{"compound": "Sr2Y2Au2SeS5", "space_group": "Pm", "method": "hybrid DFT (HSE06)", "mean bond length at the Se site for 5-fold coordination [Å]": 2.942, "mean bond length at the S site for 5-fold coordination [Å]": 2.837}
{"compound": "monoclinic Ta₂WTe₄S₂", "space_group": "#8", "method": "rev-vdW-DF2", "formation enthalpy [eV/atom]": -0.49}
{"compound": "Ca2Sc2AlZn7", "space_group": "P21", "system": "middle pair", "method": "DFT (r2SCAN)", "remark": "doubtful: the average over energy may be far from the value at the Fermi level itself, and can even change the other way", "density of states within about 0.4 eV of the Fermi energy [states/eV per atom]": 0.483}
{"compound": "orthorhombic SrPdNiGa₅", "space_group": "#44", "method": "PET-OMat-S (machine-learned potential)", "wavenumber of the lowest-lying optical phonon at the Brillouin zone centre (negative if imaginary) [cm^-1]": 54.71}
{"compound": "Ag2HgSnSe4", "space_group": "Pmn21", "method": "hybrid DFT (HSE06)", "calculated widest gap in the density of states around E_F [eV]": 0.495, "calculated energy separation between the highest filled and lowest empty states [eV]": 0.495}
{"compound": "tetragonal TiNb₂As", "space_group": "#82", "system": "(1 0 0) surface plane, thickness t = 10.2 Å", "method": "DFT (PBEsol)", "WF [eV]": 3.92}
{"compound": "tetragonal Ti₂CrCo", "space_group": "#123", "system": "(1 1 0) surface plane, thickness t = 8.4 Å", "method": "DFT (PBEsol)", "density of states within about 0.2 eV of the Fermi energy [states/eV per atom]": 1.089, "spin polarization near the Fermi level [%]": -24.81, "largest local magnetic moment (spin contribution) [μB]": 2.057}
{"compound": "tetragonal CsO2", "space_group": "I4/mmm", "system": "Rb substituting for Cs, 1 in 8", "method": "DFT (PBEsol)", "density of states within about 0.4 eV of the Fermi energy [states/eV per atom]": 1.426}
{"compound": "M-type gadolinium orthotantalate", "system": "Bi substitutional on Gd (Bi_Gd), substituted fraction x = 1/4", "method": "DFT (PBEsol)", "net spin magnetization integrated over the cell [μB]": 21, "largest local magnetic moment (spin contribution) [μB]": 6.874}
{"compound": "orthorhombic ordered InP₀.₅As₀.₅", "space_group": "#31", "system": "(0 1 0) surface plane, thickness t = 17.0 Å", "method": "MGGAC", "electron affinity (EA) [eV]": 3.94}
{"compound": "Mo2PtC", "space_group": "P-3m1", "method": "DFT (LDA)", "remark": "doubtful: it includes the strain energy of another functional's geometry", "formation enthalpy [eV/atom]": -0.19}
{"compound": "WCr2BiO8", "space_group": "Cmmm", "system": "neutral W-on-Cr antisite, 24-atom cell", "method": "DFT (r2SCAN)", "density of states within about 0.4 eV of the Fermi energy [states/eV per atom]": 0.169, "spin polarization near the Fermi level [%]": -45.34, "net spin magnetization integrated over the cell [μB]": 8.001, "largest local magnetic moment (spin contribution) [μB]": 2.800}